Calculated properties

formula; space group; method; volumetric mass density [g cm⁻³]; energy above the convex hull of competing phases [meV/atom]; cohesive energy per atom [eV/atom]; DOS(EF) [per eV per atom]
tetragonal Li-Pb-Sn compound LiPbSn2; P4/mmm; DFT-r2SCAN; 7.30; 81; 2.81; 0.36